PBEsol on HSE06 geometries predicts that an Y monovacancy neighboring an interstitial H atom (V$_\text{Y}$–H$_\text{i}$) in cubic yttria (space group Ia-3) (charge -1, spin 1/2, on the Y site with 6 O at a mean 2.28 Å, about C1 symmetry, nucleus: Y with 6 O at 2.19 to 2.31 Å, 2.29 Å from the atom with the most spin) (remark: this charge is never the stable one; the isotropic part lacks core polarization) has an isotropic part of the ⁸⁹Y hyperfine tensor of 6.32 MHz and a ⁸⁹Y dipolar hyperfine coupling constant T (A∥ = A$_{iso}$ + 2T) of 0.07 MHz.